Simulation summary

## zinc-blende CdTe [F-43m], I on Te's site, charge +1, atom: Cd with 3 Te at 2.79 to 2.80 Å and 1 I at 3.11 Å, 3.1 Å from the defect
PBEsol ΔSCF on r²SCAN geometries results
remark: such values missed their lab check, which had only other elements
core-level Cd 3d binding-energy shift (relative to the perfect crystal): 0.48 eV